Compound  Space group  System  Theory  Remark  Highest-frequency Γ mode without LO–TO splitting [cm^-1]
ordered HgBr0.5I0.5  P42cm, #101  -  r²SCAN+D3(BJ)  without LO-TO splitting  142
MgTi2O4  Fd-3m  +2% biaxial strain in the (110) plane  PET-OMat-S (machine-learned potential)  without LO-TO splitting  604